{"formula": "near-interface oxygen vacancy in the a-Al₂O₃/ZnO(112̄0) stack", "case": "0.5 Å into the a-Al₂O₃ from interface 1", "xc": "TASK", "remark": "one site in one model; one charge is only metastable; a lower structure may be missing; the same calculation in HSE06 missed its lab check", "thermodynamic charge transition level ε(+2/0) referenced to the ZnO valence band maximum [eV]": 2.78}